DFT results

With r2SCAN+rVV10, we obtain for the band of the Si-O stretch of OH bonded to Si (mixed with the bend of OH bonded to Si; Si-O stretch of O bonded to Hf and Si; the higher in wavenumber of 2 such; 2 modes per cell) at the reacting site before the step O-H* + (O)2Hf(C5H5)(NMe2)* → (O)3Hf(C5H5)* + HNMe2 (earlier: HfCp(NMe2)3 binds at O-H and loses NMe2 as HNMe2, then the grafted group loses NMe2 as HNMe2 to another O-H) on amorphous SiO$_{2}$ with 4.1 OH/nm² (lateral cell size 1.5 nm²) (remark: not checked against measurements; one small patch, and a learned potential made the glass) an infrared intensity (per cell, field normal to the surface) of 30 km/mol.